| formula | case | functional | remark | result |
|---|---|---|---|---|
| gaseous GeF4(PMe3)⁺ | doublet, in loosely held pieces, cation of: tetrafluoro(trimethylphosphine)germanium | ωB97X-D3(BJ) | - | shortest Ge-F distance 1.684 Å; Ge-P distance 3.896 Å |
| charge-compensated Gd-doped tetragonal Hf0.5Zr0.5O2 (P42/nmc) with Gd on 12.5% of cation sites and vacancies on 3.12% of O sites | in-plane lattice fixed to the polar phase's (111) plane at +2% biaxial strain, most stable orientation of this phase, one Hf14Zr14Gd4O62 special quasirandom structure | LDA | not checked against measurements; the tetragonal cell is distorted, and is tetragonal only on average | mean optical permittivity 5.21 |
| an isolated pair of neutral V and Rh atoms | lowest electronic state found, relative to the separate atoms | scalar-relativistic PBE0 | not checked against measurements | interaction energy (0.6 Å apart) 969.3 eV; interaction energy (0.7 Å apart) 532.8 eV; interaction energy (0.8 Å apart) 299.0 eV; interaction energy (0.9 Å apart) 173.5 eV; interaction energy (1 Å apart) 102.8 eV; interaction energy (1.1 Å apart) 60.45 eV |
| CH3NCH* → CH3N* + CH* on HfSi(210) (Si-term., b < c < a) | - | r²SCAN+rVV10//rev-vdW-DF2 | the same calculation in rev-vdW-DF2 missed its lab check | activation barrier from the adsorbed reactant 1.03 eV |